First-principles data

crystal; space group; system; theory; remark; total magnetization of the cell [μ_B]; maximum spin magnetic moment on a single atom [μ_B]
LuAlO₃; R32; P_O defect (next to 2 Al and 2 Lu), P doping level: 4.17%; PBE+D3(BJ); -; 1; 0.519
GaAlP2; P3m1; neutral Al-on-P antisite (site 4 of 6), 36-atom cell; PBEsol; doubtful; 0.122; 0.012